Within transition-state theory on PBEsol with r2SCAN+rVV10's prefactor, an adsorbed Mg monomer at a type-B step (triangular microfacet) on Ag(111) (remark: the same calculation in r2SCAN+rVV10 missed its lab check on barriers; the prefactor is assumed, and may be tenfold off; only a scale, as the barrier is under 3 kT) is found to have a rate per path of descending the step by exchange (400 °C) of 1.4e+11 s⁻¹.

The yttrium–vacancy complex (Y_{Ca}–V_{Ca}) in α-calcium fluoride (most favourable atomic arrangement for each defect charge) was studied in DD-r2SCAN (remark: not checked against measurements), where its lowest principal value of the elastic dipole (positive if it expands the crystal) (charge -1, Fermi level at the valence band top) equals 6.1 eV, its middle principal value of the elastic dipole (positive if it expands the crystal) (charge -1, Fermi level at the valence band top) equals 6.3 eV and its highest principal value of the elastic dipole (positive if it expands the crystal) (charge -1, Fermi level at the valence band top) equals 6.7 eV.

Within r2SCAN, an O atom (bonded to 1 In and 4 Zn; 3.95 Å from the defect) at an O vacancy holding one H (charge -1; as H on metal; the missing O was bonded to 1 In and 3 Zn; nearest metals In at 1.5 Å, Zn at 1.8 Å, Zn at 1.9 Å, Zn at 2.2 Å and In at 3.3 Å) in amorphous In-Zn oxide (In:Zn = 1:3) (remark: not checked against measurements; a learned potential made the glass; it may ionize in a larger cell; metals trap two of the electrons, and in HSE06 such forms are almost never as stable as charge +1; without the cell's charged background, about 0.2 eV higher per unit of positive charge; with the core hole its sign may differ) is found to have an initial-state O 1s binding-energy shift (relative to its element's mean in the defect-free film) of -0.17 eV and an initial-state O 1s binding-energy shift (relative to the same atom without the defect) of -0.10 eV.

Within rev-vdW-DF2, an ordered monolayer of the thiol C7H8S (R-SH → RS* + ½ H2, R = benzyl) on clean Cu(100) single-crystal surface (surface density 5.26 molecules per nm², 2 in each cell) (remark: not checked against measurements; without the metal adatoms that real thiolates bind) is found to have a reaction energy per molecule (from the uncoated surface and the gas, negative if favourable) of -1.67 eV and a reaction energy per area (from the uncoated surface and the gas, negative if favourable) of -8.8 eV/nm².